Q: What does transition-state theory on HSE06-D3(BJ)//r2SCAN+rVV10 give for tetrakis(dimethylamido)hafnium adsorbed on a full inhibitor layer of bis(dimethylamino)dimethylsilane (bound by SiMe2(NMe2)2 + H* → SiC4H12N* + C2H7N; 2.1 per nm²), less one molecule per cell, on amorphous SiO2 with 4.1 OH per nm² (1.45 nm² cell) (remark: not checked against measurements; one patch of a glass that a learned potential made; the reference layer relaxed to a lower form; the slab has a lower form; with estimated vibrations)?
A: The kB T² d ln k_des/dT for molecular desorption at 250 °C is 0.80 eV, the base-10 logarithm of the rate constant for desorption of the intact molecule in s⁻¹ at 150 °C is 9.6, the base-10 logarithm of the rate constant for desorption of the intact molecule in s⁻¹ at 250 °C is 11.4 and the base-10 logarithm of the rate constant for desorption of the intact molecule in s⁻¹ at 350 °C is 12.6.